{"formula": "double perovskite barium manganese tungstate", "case": "(111) face", "xc": "r²SCAN+U", "surface energy [J/m²]": 1.05}
{"formula": "CaPtAl3", "sg": "I4mm", "case": "(101) surface", "xc": "DFT (r2SCAN)", "surface energy [J/m²]": 1.25}
{"formula": "Li7CuMg48Sc8O64", "sg": "I4/mmm, No. 139", "xc": "DFT (r2SCAN)", "volume [Å³ per atom]": 9.4}
{"formula": "Ti4N3", "sg": "R-3m, No. 166", "xc": "DFT (r2SCAN)", "density [g/cm³]": 5.19, "energy above competing phases [meV/atom]": 21, "cohesive energy [eV/atom]": 6.48, "states at Fermi level [per eV per atom]": 0.50}
{"formula": "pyrochlore yttrium digermanate", "sg": "Fd-3m, No. 227", "case": "(211) face", "xc": "DFT (r2SCAN)", "ionization potential [eV]": 6.03}
{"formula": "hexagonal Laves phase MgCo2", "xc": "DFT (r2SCAN)", "volume [Å³ per atom]": 13.2}
{"formula": "hexagonal disodium carbonate", "xc": "hybrid DFT (HSE06)", "calculated least direct gap [eV]": 5.22}
{"formula": "MgHg2Se2S", "sg": "Cmc21, No. 36", "xc": "hybrid DFT (HSE06)", "calculated least direct gap [eV]": 1.28, "calculated band gap with spin-orbit coupling [eV]": 1.21}
{"formula": "MnCuAl2", "sg": "P4/mmm, No. 123", "xc": "r²SCAN, from the Fermi surface", "mean plasma frequency [eV]": 4.63}
{"formula": "Gd3TlO", "sg": "Pm-3m, No. 221", "xc": "r²SCAN+rVV10", "shear modulus [GPa]": 49, "Young's modulus [GPa]": 123}
{"formula": "K2TeCl4", "sg": "I4/mmm", "xc": "r²SCAN+rVV10", "shear modulus [GPa]": 9, "Young's modulus [GPa]": 22}
{"formula": "Cu3Ni4ZrO12", "sg": "Im-3, No. 204", "xc": "DFT (r2SCAN)", "density [g/cm³]": 6.49, "energy above competing phases [meV/atom]": 52, "cohesive energy [eV/atom]": 4.80, "states at Fermi level [per eV per atom]": 0.20}
{"formula": "tribarium silicate", "sg": "I4/mcm, No. 140", "xc": "DFT (r2SCAN)", "electrons' distance to the next band at their edge [eV]": 0.75, "holes' least distance to the next band, among the states near their edge [eV]": 0.00, "hole mass in the lightest direction [mₑ]": 0.92, "distance from the holes' edge to the other spin's [eV]": 0.00, "holes' distance to the next band at their edge [eV]": 0.00}
{"formula": "MnP-type PdGe", "sg": "Pnma", "case": "interstitial F", "xc": "DFT (r2SCAN)", "volume that one added F atom takes up [Å³]": 17.6, "change of the cell's net moment with one F atom added [μB]": 0.00}
{"formula": "LiPdBi", "sg": "F-43m, No. 216", "xc": "DFT (r2SCAN)", "net magnetic moment [μB per atom]": 0.00}
{"formula": "Ca2Pd9As3", "sg": "C2/c, No. 15", "case": "H(i)", "xc": "DFT (r2SCAN)", "binding energy of one added H atom [eV]": 0.15, "volume that one added H atom takes up [Å³]": 0.6, "change of the cell's net moment with one H atom added [μB]": 0.00}
{"formula": "monoclinic wolframite scandium orthoniobate", "xc": "hybrid DFT (HSE06)", "formation energy [eV per atom]": -3.22}
{"formula": "V(SH)S", "sg": "P21/m, No. 11", "case": "(001) face", "xc": "DFT (r2SCAN)", "adsorption energy of H by r2SCAN [eV]": 1.12}
{"formula": "Cs2BaCl4", "sg": "I-42d, No. 122", "xc": "r²SCAN+rVV10", "density [g/cm³]": 3.86, "energy above competing phases [meV/atom]": 31, "cohesive energy [eV/atom]": 3.90, "observed": "Cs2BaCl4 (I-43d): density = 3.75 g/cm³ (Eu-doped)"}
{"formula": "CuZn2AlS4", "sg": "I-42m", "case": "(001) surface", "xc": "r²SCAN+rVV10", "surface energy [J/m²]": 0.92}
{"formula": "Cu4Mo5O17", "sg": "P-1, No. 2", "case": "P(Mo)", "xc": "r²SCAN, against HSE06's band edges", "defect's acceptor level, above the valence-band top [eV]": 0.35, "defect's deepest level, from the nearer band edge [eV]": 0.35}
{"formula": "Ca3Cu8Sn4", "sg": "P63mc, No. 186", "case": "(11-22) face", "xc": "DFT (r2SCAN)", "surface energy [J/m²]": 1.04}
{"formula": "LiNbO3-type zinc tin trioxide", "sg": "R3c, No. 161", "xc": "an optimally tuned hybrid (PBE-based, with a spin-orbit correction)", "calculated excess of the least direct gap over the band gap, by the optimally tuned hybrid [eV]": 0.00}
{"formula": "B2 ScAg", "xc": "DFT (PBEsol)", "bulk modulus [GPa]": 93}